| Formula | Theory | Remark | Result |
|---|---|---|---|
| amorphous Ga36In36Zn28 oxide | r²SCAN+rVV10 | a learned potential made the glass | ρ 6.022 g cm⁻³; elastic modulus (E) 109 GPa; average cation coordination 4.86; mean bond distance 2.027 Å; formation energy relative to the pure elements -1.82 eV atom⁻¹ |
| amorphous Ge46S40Te14 | r²SCAN with HSE06's shift | a learned potential made the glass; this method failed a lab check: Tauc gap, between like materials | theoretical Tauc-plot optical bandgap 0.775 eV |
| melt-quenched amorphous Al0.39Zr0.39Ga0.17Hf0.05O1.72 | r²SCAN | a learned potential made the glass | ε_s 15.6 |
| melt-quenched amorphous S0.631As0.24Se0.129 | r²SCAN+D3 | a learned potential made the glass | energy of formation (E_form) 0.000233 eV atom⁻¹ |
| melt-quenched amorphous Hf0.79Ti0.11Al0.1Ox | r²SCAN | a learned potential made the glass | ε_s 18.4 |
| melt-quenched amorphous Si0.6Sr0.4O1.6 | r²SCAN+rVV10 | a learned potential made the glass | ρ 3.404 g cm⁻³; elastic modulus (E) 64.8 GPa; average cation coordination 5.17; mean bond distance 2.145 Å; formation energy relative to the pure elements -3.16 eV atom⁻¹ |
| amorphous Sb27Ge19Se54 | r²SCAN | a learned potential made the glass | ε_s 19.9 |
| amorphous Hf90Nb10 oxide | r²SCAN with HSE06's shift | a learned potential made the glass | theoretical Tauc-plot optical bandgap 4.48 eV; refractive index n at λ = 633 nm 2.141 |
| amorphous LaHfOxNy (La:Hf = 95:5, O:N = 57:43) | r²SCAN | a learned potential made the glass | ε_s 31.0 |
| melt-quenched amorphous germanium-silicon-selenium (50 at.% Ge, 20 at.% Si and 30 at.% Se) | r²SCAN with HSE06's shift | a learned potential made the glass; this method failed a lab check: Tauc gap, between like materials | theoretical Tauc-plot optical bandgap 0.881 eV |
| melt-quenched amorphous Te0.45As0.4Ge0.15 | r²SCAN | a learned potential made the glass | ε_s 21.2 |
| melt-quenched amorphous silicon oxynitride (SiO1.286N0.476) | a learned potential | - | ρ 2.510 g cm⁻³; number density (ρ_N) 75.47 atoms/nm³; mean coordination of the cations 3.995 |
| melt-quenched amorphous boron silicon zirconium oxynitride (B0.44Si0.42Zr0.14O0.764N0.677) | r²SCAN with HSE06's shift | a learned potential made the glass | theoretical Tauc-plot optical bandgap 4.10 eV; refractive index n at λ = 633 nm 1.854 |
| melt-quenched amorphous silicon boron aluminum oxynitride (Si0.7B0.16Al0.14O0.553N0.865) | r²SCAN+rVV10 | a learned potential made the glass | ρ 2.735 g cm⁻³; elastic modulus (E) 168 GPa; average cation coordination 3.83; mean bond distance 1.689 Å; formation energy relative to the pure elements -1.70 eV atom⁻¹ |
| amorphous Fe78Co12Zr10 | r²SCAN | a learned potential made the glass | ρ 7.665 g cm⁻³; CN_avg 12.7; mean bond distance 2.645 Å; formation energy relative to the pure elements 0.0559 eV atom⁻¹ |
| amorphous Si75La20Ti5 oxide | r²SCAN | a learned potential made the glass | energy of formation (E_form) -3.093 eV atom⁻¹ |
| melt-quenched amorphous Sn0.58Al0.31Ga0.11O1.79 | r²SCAN | a learned potential made the glass | ε_s 11.6 |
| melt-quenched amorphous silicon calcium barium oxynitride (Si0.56Ca0.32Ba0.12O0.685N0.583) | r²SCAN | a learned potential made the glass | ε_s 10.9 |
| melt-quenched amorphous Hf0.51Al0.2Y0.15La0.14O1.76 | r²SCAN+rVV10 | a learned potential made the glass | ρ 7.302 g cm⁻³; elastic modulus (E) 132 GPa; average cation coordination 6.16; mean bond distance 2.167 Å; formation energy relative to the pure elements -3.68 eV atom⁻¹ |
| amorphous As50Te26Se24 | r²SCAN with HSE06's shift | a learned potential made the glass | refractive index n at λ = 1550 nm 3.635 |
| melt-quenched amorphous Hf0.45Al0.26Zr0.21La0.08O1.83 | r²SCAN+rVV10 | a learned potential made the glass | ρ 7.071 g cm⁻³; elastic modulus (E) 143 GPa; average cation coordination 6.11; mean bond distance 2.101 Å; formation energy relative to the pure elements -3.61 eV atom⁻¹ |
| melt-quenched amorphous TiHfOx (Ti:Hf = 61:39) | r²SCAN+rVV10 | a learned potential made the glass | ρ 6.252 g cm⁻³; elastic modulus (E) 135 GPa; average cation coordination 5.97; mean bond distance 2.010 Å; formation energy relative to the pure elements -3.47 eV atom⁻¹ |
| melt-quenched amorphous Hf0.88Nb0.12Ox | r²SCAN+rVV10 | a learned potential made the glass | ρ 8.932 g cm⁻³; elastic modulus (E) 142 GPa; average cation coordination 6.44; mean bond distance 2.098 Å; formation energy relative to the pure elements -3.61 eV atom⁻¹ |
| melt-quenched amorphous Sb0.48Te0.27Se0.15As0.1 | r²SCAN+rVV10 | a learned potential made the glass | ρ 5.727 g cm⁻³; elastic modulus (E) 23.4 GPa; CN_avg 2.74; mean bond distance 2.792 Å; formation energy relative to the pure elements 0.00310 eV atom⁻¹ |
| melt-quenched amorphous Ta0.77Pb0.23Ox | r²SCAN with HSE06's shift | a learned potential made the glass | theoretical Tauc-plot optical bandgap 4.34 eV; refractive index n at λ = 633 nm 2.137 |
| melt-quenched amorphous Al0.41Y0.38Hf0.21O1.6 | r²SCAN with HSE06's shift | a learned potential made the glass | theoretical Tauc-plot optical bandgap 5.72 eV; refractive index n at λ = 633 nm 1.892 |
| amorphous Al67La24Ti9 oxide | r²SCAN with HSE06's shift | a learned potential made the glass | theoretical Tauc-plot optical bandgap 4.59 eV; refractive index n at λ = 633 nm 1.838 |
| amorphous B60Al20Zn20 oxide | r²SCAN | a learned potential made the glass | ε_s 6.31 |
| amorphous As22In18Se60 | r²SCAN+rVV10 | a learned potential made the glass | ρ 4.910 g cm⁻³; elastic modulus (E) 22.4 GPa; CN_avg 3.08; mean bond distance 2.594 Å; formation energy relative to the pure elements -0.272 eV atom⁻¹ |
| melt-quenched amorphous B0.53Si0.47O1.73 | r²SCAN+rVV10 | a learned potential made the glass | ρ 2.037 g cm⁻³; elastic modulus (E) 37.2 GPa; average cation coordination 3.46; mean bond distance 1.503 Å; formation energy relative to the pure elements -2.75 eV atom⁻¹ |
| amorphous Zr86Al14 oxide | r²SCAN with HSE06's shift | a learned potential made the glass | theoretical Tauc-plot optical bandgap 5.15 eV; refractive index n at λ = 633 nm 2.138 |
| melt-quenched amorphous tin indium oxide (In/(Sn+In) = 0.23) | r²SCAN with HSE06's shift | a learned potential made the glass | theoretical Tauc-plot optical bandgap 2.14 eV; refractive index n at λ = 633 nm 2.092 |